First-principles data

| Crystal | Symmetry | Theory | Remark | Mixing energy relative to Re2CoSn3 and Re2NiSn3 in the Cmmm structure [meV per atom] |
|---|---|---|---|---|
| Re4CoNiSn6 | Immm | LDA | doubtful: it includes the strain energy of another functional's geometry | -5.886 |